HISS predicts that interstitial O at the interfaces of SiO2 with both polar surfaces of 4H-SiC (0.6 Å into the amorphous SiO2 from interface 2, the C face, (000-1), of 4H-SiC against SiO2, bonded to 1 C + 2 Si at charge +2, bonded to 2 Si at charge -2) (remark: one site in one model; one charge is only metastable; its depth differs with its charge; the same calculation in HSE06 missed its lab check) has a transition level above valence band of 4H-SiC (+2/0) of -0.01 eV.